Calculated properties

formula; symmetry; functional; result; experiment
PtSSn; Pmn21, #31; PBE; "density 9.29 g/cm³; states at Fermi level 0.05 per eV per atom"; PtSSn (orthorhombic): density = 10.06 g/cm³ (X-ray density)
Fe6GaSn; Fm-3m; r2SCAN; "largest atomic moment 2.71 μB; magnetisation 1.70 T; size of the spin polarisation at Fermi level 17 %; lead of parallel spins over the best other order 144 meV per magnetic atom"; -